{"compound": "barium aluminum niobate (Ba2AlNbO6)", "space_group": "P-3m1", "method": "r2SCAN", "density ρ [g/cm^3]": 6.20, "energy above the convex hull of competing phases [meV/atom]": 16, "E_coh per atom [eV/atom]": 6.34}